Simulation summary

## hexagonal Zr3RuRh2Ga3 in P-62m
r²SCAN results
mean Bader charge (Zr): 1.59 e
mean Bader charge (Ru): -1.10 e
mean Bader charge (Rh): -1.58 e
mean Bader charge (Ga): -0.17 e

## triclinic Er6CoBr10 in P-1
r2SCAN+rVV10 results
electron mass (at 13° from [01−1]): 5.2 m_e
electron mass (at 15° from [1−1−1]): 7.3 m_e
electron mass (at 17° from [111]): 14 m_e

## orthorhombic Fe2AuO in Ima2
r²SCAN results
mean Bader charge (Fe): 1.02 e
mean Bader charge (Au): -0.75 e
mean Bader charge (O): -1.29 e

## monoclinic C9H6O4Zn in P2_1/c
r2SCAN+rVV10 results
energy above hull: 159 meV/atom
cohesive energy: 5.31 eV/atom
density: 2.07 g/cm³

## GaCr3N2 in Cmcm
r²SCAN results
largest spin moment within a sphere: 2.27 μB
best other order less best altermagnet: -74 meV per magnetic atom

## HfCu5Al7 in Imm2
r²SCAN results
shear modulus: 82.2 GPa
Young's modulus: 204 GPa
Poisson ratio: 0.24
density: 6.23 g/cm³
hydrostatic bulk modulus: 132 GPa
universal anisotropy index: 0.05

## tetragonal LaNiGe3 in I4mm
r²SCAN results
nearest neighbours (Ni–Ge): 2.35 Å
nearest neighbours (La–Ge): 3.21 Å

## tetragonal BaRhAuSb2 in P4/nmm
r2SCAN+rVV10 results
volume: 24.3 Å³ per atom

## orthorhombic Y2Zn5Si in Cmcm
r²SCAN results
nearest neighbours (Zn–Si): 2.41 Å
nearest neighbours (Zn–Zn): 2.48 Å
nearest neighbours (Y–Zn): 3.00 Å

## monoclinic Y2CuIn3 in Cm
r²SCAN results
electrons per atom (filled shells, Y 4d): 2.1
band centre from the Fermi level (filled shells, Y 4d): -1.97 eV
electrons per atom (filled shells, Cu 3d): 9.7
band centre from the Fermi level (filled shells, Cu 3d): -3.05 eV
electrons per atom (filled shells, In 5s): 1.1
band centre from the Fermi level (filled shells, In 5s): -6.07 eV

## rhombohedral Y5Sc3Se8 in R-3m
r²SCAN results
wavelength (dip in reflectance): 400 nm
reflectance (dip in reflectance): 5 %

## tetragonal YZn11 in I4_1/amd
r²SCAN results
volume: 15.2 Å³ per atom

## monoclinic C18H8Cl2CuI2N2O2 in P2_1/c
r2SCAN+rVV10 results
nearest neighbours (C–I): 2.08 Å

## orthorhombic Sr5Ag2N in Fmmm
r2SCAN+rVV10 results
formation energy: -0.33 eV per atom

## tetragonal CaAuZnAl2 in I4mm
r²SCAN results
volume: 19.6 Å³ per atom

## K3PuSe4 in P2/c
r2SCAN+rVV10 results
electrons per atom (filled shells, K 3p): 6.0
band centre from the valence band top (filled shells, K 3p): -13.09 eV
electrons per atom (filled shells, Pu 6d): 2.6
electrons per atom (filled shells, Pu 5f): 5.1
band centre from the valence band top (filled shells, Pu 5f): -1.36 eV
electrons per atom (filled shells, Se 4p): 4.7

## KGaF4 in Cmcm
r²SCAN results
field gradient Vzz (K): -1.70 ×10²¹ V/m²
field gradient's asymmetry (K): 0.57
quadrupole coupling size (K): 2.48 MHz
highest NQR line (K): 1.31 MHz
field gradient Vzz (Ga): -8.76 ×10²¹ V/m²
field gradient's asymmetry (Ga): 0.04

## rhombohedral Rb3In(OH)6 in R-3c
r²SCAN results
nearest neighbours (O–H): 0.96 Å
nearest neighbours (In–O): 2.19 Å
nearest neighbours (Rb–O): 2.87 Å

## orthorhombic Sr5CaAu6 in Immm
r²SCAN results
plasma frequency: 5.39 eV
rms Fermi velocity: 6.67 ×10⁵ m/s
resistivity times mean free path: 12.0 ×10⁻¹⁶ Ω m²
lowest plasma frequency: 5.24 eV
highest plasma frequency: 5.59 eV
resistivity times mean free path along best axis: 11.4 ×10⁻¹⁶ Ω m²

## hexagonal Ti2CoAl3 in P6_3/mmc
r²SCAN results
mean Bader basin volume (Ti): 12.3 Å³
mean Bader basin volume (Co): 25.2 Å³
mean Bader basin volume (Al): 12.9 Å³

## tetragonal SrMg2IrGa in P4/mmm
r²SCAN results
remark: metallic, and in good metals electrons carry most of the heat
bulk over shear modulus: 2.48
longitudinal sound speed: 4.24 km/s
transverse sound speed: 2.17 km/s
mean sound speed: 2.43 km/s
Debye temperature: 250 K
minimum lattice thermal conductivity: 0.57 W/(m K)

## monoclinic Ag2Au6Zn3 in C2/m
r²SCAN results
mean Bader charge (Ag): 0.13 e
mean Bader charge (Au): -0.36 e
mean Bader charge (Zn): 0.62 e

## trigonal BiFeSbO6 in P-3
r2SCAN+U shifted to the HSE06 gap results
refractive index at long wavelengths: 2.70
electronic permittivity: 7.32
refractive index at 589 nm: 1.64
birefringence at long wavelengths: 0.112
birefringence at 589 nm: 0.098
onset of direct absorption at 1 per μm: 1.47 eV

## triclinic KIn2TiBr6 in P-1
r2SCAN+U+rVV10 results
volume: 33.2 Å³ per atom

## tetragonal Mn2Fe3Ge in I4_1/amd
r²SCAN results
reflectance (450 nm): 56 %
reflectance (550 nm): 60 %
reflectance (633 nm): 62 %
reflectance (650 nm): 62 %

## TlZnPuS3 in Cmcm
r2SCAN+rVV10 results
sizes of spin moments (with spin-orbit coupling, Pu): 4.56 μB
net spin moment (with spin-orbit coupling): 4.85 μB per formula unit

## hexagonal VMoSe2S2 in P-6m2
r2SCAN+rVV10 results
reflectance (450 nm): 39 %
reflectance (550 nm): 40 %
reflectance (633 nm): 42 %
reflectance (650 nm): 41 %

## monoclinic VPoS2 in C2/m
r2SCAN+rVV10 results
net spin moment (with spin-orbit coupling): 1.16 μB per formula unit

## Sr2Cu4AuGe3 in P-4m2
r²SCAN results
mean Bader charge (Sr): 1.40 e
mean Bader charge (Cu): -0.16 e
mean Bader charge (Au): -0.71 e
mean Bader charge (Ge): -0.48 e

## orthorhombic NiIr2Pt in Pmm2, 193Ir Mössbauer effect
r²SCAN results
mean isomer shift against Ir metal: 0.22 mm/s

## monoclinic Y3ZnSn3 in C2/m
r²SCAN results
formation energy: -0.74 eV per atom

## monoclinic CaAc2RhO6 in P2_1/c
r²SCAN results
magnetic moment: 0.10 μB per atom